Crystal	Symmetry	System	Functional	Remark	Total (electronic + ionic) dielectric constant
K$_3$Ag$_3$As$_2$	R$\bar{3}$m	-	PBEsol	doubtful	14
Zn$_4$Si$_3$GeN$_8$	P1	under an applied pressure of 3 GPa	PBEsol	-	10